First-principles data

compound & space group & method & remark & energy of mixing from CaSiO3 and CaGeO3 in the Pm-3m structure [meV/atom] \\
\hline
Ca2SiGeO6 & #225 & r²SCAN+D3(BJ) & doubtful: it includes the strain energy of another functional's geometry & 1.379 \\